Crystal	Symmetry	Case	Functional	Remark	Substitution energy [eV]
TiAl2	I41/amd, #141	Sn(Ti) center, sublattice concentration 1/8	PET-OMat-S (machine-learned potential)	-	2.51
La4Au3Ag	Pm, #6	Zn(Ag) center, sublattice concentration 1/4	PBEsol	-	0.08
D019 Ti3In	P63/mmc	Pb substituting for In, 1 in 6	optB88-vdW	doubtful: it includes the strain energy of another functional's geometry	0.21
Zr5Te6	P-3m1, #164	I(Te) center (site 1 of 3), sublattice concentration 1/18	r²SCAN-L	doubtful: it includes the strain energy of another functional's geometry	0.69